Calculated properties

HSE06 on r2SCAN geometries run on reduced-density amorphous InGaZnO4 (ρ = 4.75 g cm⁻³), In atom (bonded to 5 O; 3.89 Å from the defect) at interstitial H (charge -1; as H on metal; nearest metals Ga at 1.6 Å, Zn at 2.1 Å, Ga at 3.2 Å, Zn at 3.4 Å and In at 3.7 Å) (remark: such values missed their lab check, which had only other elements; a learned potential made the glass; usually not the lowest form at this charge) finished: C_Q(¹¹⁵In) = 304 MHz